Computed values

According to LAK on r2SCAN geometries, an O atom (bonded to 1 In and 2 Zn; 2.99 Å from the defect) at an O vacancy holding one H (charge +1; as H on metal; the missing O was bonded to 2 Ga and 2 Zn; nearest metals Zn at 1.7 Å, Ga at 1.7 Å, Ga at 2.3 Å, Zn at 2.6 Å and Zn at 3.6 Å) in non-crystalline InGaZnO4 (remark: such values missed their lab check; a learned potential made the glass) has a quadrupole coupling C_Q of ¹⁷O of 4.26 MHz.